Simulation summary

formula & space group & method & result \\
\hline
Au5In2Al & Cm & r²SCAN & imaginary dielectric function ε_2 (interband only) at 3 eV 8.7; imaginary dielectric function ε_2 (interband only) at 5 eV 4.3 \\
SrYF5 & C2/c & r2SCAN + SOC & electronic band gap at the r2SCAN+SOC level 8.04 eV \\